Calculated properties

compound, symmetry, system, method, remark, ΔHf [eV/atom]
BaAg2Sb2, "I4/mmm, #139", -, WC, doubtful: it includes the strain energy of another functional's geometry, -0.48
LuScMn2Ru2Si2Ge2, "P2, #3", 2/2 SL, hybrid DFT (HSE06), doubtful: it includes the strain energy of another functional's geometry, -0.65
Ag8InSbBi2, "P-4m2, #115", 2/2 SL, DFT (r2SCAN), -, 0.10
RbTlF2, "Pmma, #51", 4/4 SL, DFT (LDA), doubtful: it includes the strain energy of another functional's geometry, -2.45
BaAuP, "I-4m2, #119", -, optPBE-vdW, doubtful: it includes the strain energy of another functional's geometry, -0.90
MnCo2Ga4, P4/mmm, -, DFT (PBEsol), -, -0.27
TaTeS3, "Ama2, #40", -, hybrid DFT (HSE06), -, -0.58
HfZrN, "P2/m, #10", -, SevenNet-l3i5 (machine-learned potential), -, -1.24
KAgBr2, "Pmmm, #47", 3/3 SL, DFT (LDA), -, -1.25
Hf2CoNi, Amm2, -, DFT (LDA), doubtful: it includes the strain energy of another functional's geometry, -0.50
In2AlGaSe6, "R3m, #160", 2/2 SL, SevenNet-l3i5+D3(BJ) (machine-learned potential), -, -0.59
TiCo2Cu, "P4/mmm, #123", -, TM, doubtful: it includes the strain energy of another functional's geometry, -0.20